Calculated properties

Bi2TeSe2 [Immm, #71]
functional: r2SCAN+rVV10
occupied Te 5p band center relative to the valence band maximum: -1.53 eV
Se 4p electron count per atom (filled states): 4.5
occupied Se 4p band center relative to the valence band maximum: -2.43 eV

KNaPb2Br6 [R3, #146]
functional: r2SCAN+rVV10
occupied Br 4p band center relative to the valence band maximum: -1.84 eV

BaLaCuTe2Se [Cmcm, #63]
functional: r2SCAN+rVV10
occupied Cu 3d band center relative to the valence band maximum: -1.75 eV
Te 5s electron count per atom (filled states): 1.8
occupied Te 5s band center relative to the valence band maximum: -10.36 eV
Te 5p electron count per atom (filled states): 4.9
occupied Te 5p band center relative to the valence band maximum: -1.97 eV
Se 4p electron count per atom (filled states): 4.9

Tl3IBr2 [P-3m1, #164]
functional: r2SCAN+rVV10
occupied Br 4p band center relative to the valence band maximum: -2.16 eV

NaCuIn2Se4 [I-4]
functional: r2SCAN+rVV10
occupied Se 4p band center relative to the valence band maximum: -2.79 eV

BeCdSn2As4 [I-4, #82]
functional: r2SCAN+rVV10
occupied As 4s band center relative to the valence band maximum: -10.98 eV
As 4p electron count per atom (filled states): 3.8
occupied As 4p band center relative to the valence band maximum: -2.84 eV

BaTh2S5 [P21/c]
functional: r2SCAN+rVV10
occupied S 3p band center relative to the valence band maximum: -1.99 eV

RbSm2Ag3Se5 [Cmcm, #63]
functional: r2SCAN+rVV10
occupied Se 4p band center relative to the valence band maximum: -2.50 eV

Sn4TeSe3 [Pm]
functional: r2SCAN+rVV10
occupied Te 5p band center relative to the valence band maximum: -2.72 eV
Se 4p electron count per atom (filled states): 4.5
occupied Se 4p band center relative to the valence band maximum: -3.02 eV

Ca3LaSb3 [P213, #198]
functional: r2SCAN+rVV10
occupied Sb 5p band center relative to the valence band maximum: -1.72 eV

RbLa2AuS4 [Cmcm]
functional: r2SCAN+rVV10
occupied Au 5d band center relative to the valence band maximum: -3.53 eV
S 3p electron count per atom (filled states): 4.8
occupied S 3p band center relative to the valence band maximum: -2.32 eV

CsTlTiSe3 [C2/m, #12]
functional: r2SCAN+rVV10
occupied Ti 3d band center relative to the valence band maximum: -1.48 eV
Se 4p electron count per atom (filled states): 4.7
occupied Se 4p band center relative to the valence band maximum: -1.31 eV

KTb2CuS4 [Cmcm, #63]
functional: r2SCAN
occupied S 3p band center relative to the valence band maximum: -2.93 eV

LaZnCl5 [C2/c]
functional: r2SCAN+rVV10
occupied Cl 3p band center relative to the valence band maximum: -1.04 eV

CsMgSbTe3 [P21/m, #11]
functional: r2SCAN+rVV10
occupied Te 5s band center relative to the valence band maximum: -10.42 eV
Te 5p electron count per atom (filled states): 4.8
occupied Te 5p band center relative to the valence band maximum: -1.80 eV

Tl2PdI2Br4 [C2/m]
functional: r2SCAN+rVV10
occupied I 5p band center relative to the valence band maximum: -1.51 eV
Br 4p electron count per atom (filled states): 5.3
occupied Br 4p band center relative to the valence band maximum: -2.11 eV

KLi2CeI6 [R3, #146]
functional: r2SCAN+U
occupied I 5p band center relative to the valence band maximum: -1.45 eV

Y2CuTiS5 [Cmc21, #36]
functional: r2SCAN
occupied S 3p band center relative to the valence band maximum: -4.02 eV

K2Na2Sn3S8 [C2/c, #15]
functional: r2SCAN+rVV10
occupied S 3p band center relative to the valence band maximum: -1.50 eV

Ba2HfSe3S [Immm, #71]
functional: r2SCAN+rVV10
occupied S 3p band center relative to the valence band maximum: -2.57 eV

yellow-phase RbSnI3
functional: r2SCAN+rVV10
occupied I 5p band center relative to the valence band maximum: -2.03 eV

SrCu2GeS4 [Pmn21, #31]
functional: r2SCAN
occupied S 3p band center relative to the valence band maximum: -3.69 eV

RbTlCu2Se2 [Cmcm, #63]
functional: r2SCAN+rVV10
occupied Cu 3d band center relative to the valence band maximum: -2.19 eV
Se 4p electron count per atom (filled states): 4.8
occupied Se 4p band center relative to the valence band maximum: -2.31 eV

hexagonal GaTe [P63/mmc, #194]
functional: r2SCAN+rVV10
occupied Te 5p band center relative to the valence band maximum: -3.11 eV

Cs2NaBiBr6 [P21/c, #14]
functional: r2SCAN+rVV10
occupied Br 4p band center relative to the valence band maximum: -1.17 eV

Rb3Sn2I5Br2 [I4/mmm, #139]
functional: r2SCAN+rVV10
occupied I 5p band center relative to the valence band maximum: -2.97 eV
Br 4p electron count per atom (filled states): 5.6
occupied Br 4p band center relative to the valence band maximum: -3.00 eV

TlHgI [P4/nmm]
functional: r2SCAN+rVV10
occupied I 5p band center relative to the valence band maximum: -2.22 eV

Cs3Cu3Ta2S8 [C2, #5]
functional: r2SCAN+rVV10
occupied S 3p band center relative to the valence band maximum: -2.78 eV

BiHgTeI [P3m1, #156]
functional: r2SCAN+rVV10
occupied Te 5s band center relative to the valence band maximum: -10.65 eV
Te 5p electron count per atom (filled states): 4.3
occupied Te 5p band center relative to the valence band maximum: -2.25 eV
I 5p electron count per atom (filled states): 5.3
occupied I 5p band center relative to the valence band maximum: -2.25 eV

CeCuTeS [P21/c, #14]
functional: r2SCAN
occupied Te 5s band center relative to the valence band maximum: -11.59 eV
Te 5p electron count per atom (filled states): 4.6
occupied Te 5p band center relative to the valence band maximum: -3.10 eV
S 3p electron count per atom (filled states): 4.7
occupied S 3p band center relative to the valence band maximum: -3.73 eV

Tl2Ni3PdSe6 [P-3m1]
functional: r2SCAN
occupied Pd 4d band center relative to the valence band maximum: -3.78 eV
Se 4p electron count per atom (filled states): 4.4
occupied Se 4p band center relative to the valence band maximum: -3.38 eV

Ba2NiZrS5 [Cmc21, #36]
functional: r2SCAN+rVV10
occupied S 3p band center relative to the valence band maximum: -2.85 eV